Simulation summary

Ge43Se19Te38 glass / r2SCAN+rVV10 (remark: a learned potential made the glass) / harmonic specific heat at 100 K: 0.198 kJ/(kg K) / harmonic specific heat at 150 K: 0.229 kJ/(kg K) / harmonic specific heat at 200 K: 0.242 kJ/(kg K) / harmonic specific heat at 250 K: 0.249 kJ/(kg K) / harmonic specific heat at room temperature: 0.253 kJ/(kg K) / harmonic specific heat at 400 K: 0.258 kJ/(kg K)
amorphous Al49Si32P19 oxide / r2SCAN+rVV10 (remark: a learned potential made the glass) / harmonic specific heat at 500 K: 0.981 kJ/(kg K) / harmonic specific heat at 600 K: 1.04 kJ/(kg K)
amorphous Hf67Si27Ti6 oxide / r2SCAN+rVV10 (remark: a learned potential made the glass) / harmonic specific heat at 500 K: 0.398 kJ/(kg K) / harmonic specific heat at 600 K: 0.415 kJ/(kg K)
Hf0.51Si0.24Y0.19La0.06O1.875 glass / r2SCAN+rVV10 (remark: a learned potential made the glass) / harmonic specific heat at 500 K: 0.408 kJ/(kg K) / harmonic specific heat at 600 K: 0.424 kJ/(kg K)
Ge33Se27Te40 glass / r2SCAN+rVV10 (remark: a learned potential made the glass) / harmonic specific heat at 100 K: 0.192 kJ/(kg K) / harmonic specific heat at 150 K: 0.223 kJ/(kg K) / harmonic specific heat at 200 K: 0.237 kJ/(kg K) / harmonic specific heat at 250 K: 0.244 kJ/(kg K) / harmonic specific heat at room temperature: 0.248 kJ/(kg K) / harmonic specific heat at 400 K: 0.253 kJ/(kg K)
Si0.58La0.3Ca0.12O1.73 glass / r2SCAN+rVV10 (remark: a learned potential made the glass) / harmonic specific heat at 500 K: 0.631 kJ/(kg K) / harmonic specific heat at 600 K: 0.662 kJ/(kg K)
amorphous Zn54Ga23In23 oxide / r2SCAN+rVV10 (remark: a learned potential made the glass) / harmonic specific heat at 100 K: 0.211 kJ/(kg K) / harmonic specific heat at 150 K: 0.299 kJ/(kg K) / harmonic specific heat at 200 K: 0.367 kJ/(kg K) / harmonic specific heat at 250 K: 0.415 kJ/(kg K) / harmonic specific heat at room temperature: 0.451 kJ/(kg K) / harmonic specific heat at 400 K: 0.494 kJ/(kg K)
Hf0.72Si0.28OxNy glass (N/(N+O) = 0.5) / r2SCAN+rVV10 (remark: a learned potential made the glass) / harmonic specific heat at 100 K: 0.117 kJ/(kg K) / harmonic specific heat at 150 K: 0.172 kJ/(kg K) / harmonic specific heat at 200 K: 0.218 kJ/(kg K) / harmonic specific heat at 250 K: 0.255 kJ/(kg K) / harmonic specific heat at room temperature: 0.284 kJ/(kg K) / harmonic specific heat at 400 K: 0.323 kJ/(kg K)
Si0.61Al0.15Mg0.13B0.11OxNy glass (N/(N+O) = 0.46) / r2SCAN+rVV10 (remark: a learned potential made the glass) / harmonic specific heat at 500 K: 1.01 kJ/(kg K) / harmonic specific heat at 600 K: 1.07 kJ/(kg K)
amorphous Co68Y19Al7B6 / DFT (r2SCAN) (remark: a learned potential made the glass) / harmonic specific heat at 100 K: 0.239 kJ/(kg K) / harmonic specific heat at 150 K: 0.311 kJ/(kg K) / harmonic specific heat at 200 K: 0.349 kJ/(kg K) / harmonic specific heat at 250 K: 0.370 kJ/(kg K) / harmonic specific heat at room temperature: 0.384 kJ/(kg K) / harmonic specific heat at 400 K: 0.398 kJ/(kg K)
Nb0.59Ti0.18Ba0.13Si0.1O2.165 glass / r2SCAN+rVV10 (remark: a learned potential made the glass) / harmonic specific heat at 500 K: 0.583 kJ/(kg K) / harmonic specific heat at 600 K: 0.605 kJ/(kg K)
Si0.1Te0.5S0.4 glass / r2SCAN+rVV10 (remark: a learned potential made the glass) / harmonic specific heat at 500 K: 0.303 kJ/(kg K) / harmonic specific heat at 600 K: 0.306 kJ/(kg K)
Si0.42Al0.23Zr0.23B0.12O1.825 glass / r2SCAN+rVV10 (remark: a learned potential made the glass) / harmonic specific heat at 500 K: 0.820 kJ/(kg K) / harmonic specific heat at 600 K: 0.867 kJ/(kg K)
S40Si8Te52 glass / r2SCAN+rVV10 (remark: a learned potential made the glass) / harmonic specific heat at 500 K: 0.297 kJ/(kg K) / harmonic specific heat at 600 K: 0.299 kJ/(kg K)
As49Ge21S10Te20 glass / r2SCAN+rVV10 (remark: a learned potential made the glass) / harmonic specific heat at 100 K: 0.208 kJ/(kg K) / harmonic specific heat at 150 K: 0.252 kJ/(kg K) / harmonic specific heat at 200 K: 0.274 kJ/(kg K) / harmonic specific heat at 250 K: 0.285 kJ/(kg K) / harmonic specific heat at room temperature: 0.292 kJ/(kg K) / harmonic specific heat at 400 K: 0.299 kJ/(kg K)
As5Ge26Se25Te44 glass / r2SCAN+rVV10 (remark: a learned potential made the glass) / harmonic specific heat at 500 K: 0.249 kJ/(kg K) / harmonic specific heat at 600 K: 0.250 kJ/(kg K)
amorphous Zr51Ca28Ti16P5 / DFT (r2SCAN) (remark: a learned potential made the glass; the alloy has partly unmixed) / harmonic specific heat at 500 K: 0.366 kJ/(kg K) / harmonic specific heat at 600 K: 0.368 kJ/(kg K)
amorphous Ga22Ge15Se63 / r2SCAN+rVV10 (remark: a learned potential made the glass) / harmonic specific heat at 100 K: 0.219 kJ/(kg K) / harmonic specific heat at 150 K: 0.267 kJ/(kg K) / harmonic specific heat at 200 K: 0.290 kJ/(kg K) / harmonic specific heat at 250 K: 0.302 kJ/(kg K) / harmonic specific heat at room temperature: 0.310 kJ/(kg K) / harmonic specific heat at 400 K: 0.318 kJ/(kg K)
Ca0.4Al0.37Si0.23O1.415 glass / r2SCAN+rVV10 (remark: a learned potential made the glass) / harmonic specific heat at 100 K: 0.284 kJ/(kg K) / harmonic specific heat at 150 K: 0.443 kJ/(kg K) / harmonic specific heat at 200 K: 0.570 kJ/(kg K) / harmonic specific heat at 250 K: 0.670 kJ/(kg K) / harmonic specific heat at room temperature: 0.748 kJ/(kg K) / harmonic specific heat at 400 K: 0.858 kJ/(kg K)
non-crystalline Ni67W17Zr16 / DFT (r2SCAN) (remark: a learned potential made the glass; some cells are partly ordered) / harmonic specific heat at 500 K: 0.286 kJ/(kg K) / harmonic specific heat at 600 K: 0.288 kJ/(kg K)
Si0.63Li0.25Na0.12O1.445 glass / r2SCAN+rVV10 (remark: a learned potential made the glass) / harmonic specific heat at 100 K: 0.318 kJ/(kg K) / harmonic specific heat at 150 K: 0.495 kJ/(kg K) / harmonic specific heat at 200 K: 0.640 kJ/(kg K) / harmonic specific heat at 250 K: 0.757 kJ/(kg K) / harmonic specific heat at room temperature: 0.853 kJ/(kg K) / harmonic specific heat at 400 K: 0.995 kJ/(kg K)
Zn0.62Ge0.3In0.08O1.34 glass / r2SCAN+rVV10 (remark: a learned potential made the glass) / harmonic specific heat at 100 K: 0.226 kJ/(kg K) / harmonic specific heat at 150 K: 0.318 kJ/(kg K) / harmonic specific heat at 200 K: 0.389 kJ/(kg K) / harmonic specific heat at 250 K: 0.442 kJ/(kg K) / harmonic specific heat at room temperature: 0.481 kJ/(kg K) / harmonic specific heat at 400 K: 0.532 kJ/(kg K)
Si0.12C0.78N0.1 glass (2.851 g/cm3) / r2SCAN+rVV10 (remark: a learned potential made the glass; the alloy has partly unmixed) / harmonic specific heat at 100 K: 0.118 kJ/(kg K) / harmonic specific heat at 150 K: 0.258 kJ/(kg K) / harmonic specific heat at 200 K: 0.414 kJ/(kg K) / harmonic specific heat at 250 K: 0.567 kJ/(kg K) / harmonic specific heat at room temperature: 0.711 kJ/(kg K) / harmonic specific heat at 400 K: 0.954 kJ/(kg K)
Al0.7Si0.3OxNy glass (N/(N+O) = 0.32) / r2SCAN+rVV10 (remark: a learned potential made the glass) / harmonic specific heat at 100 K: 0.207 kJ/(kg K) / harmonic specific heat at 150 K: 0.374 kJ/(kg K) / harmonic specific heat at 200 K: 0.525 kJ/(kg K) / harmonic specific heat at 250 K: 0.653 kJ/(kg K) / harmonic specific heat at room temperature: 0.756 kJ/(kg K) / harmonic specific heat at 400 K: 0.903 kJ/(kg K)